{"formula": "In3AlZn2O8", "sg": "R-3m, no. 166", "xc": "hybrid DFT (HSE06)", "remark": "doubtful: it includes the strain energy of another functional's geometry", "energy of mixing ΔE_mix (reference states: ZnAl2O4 and ZnIn2O4, both in space group Fd-3m) [meV atom⁻¹]": 53.05}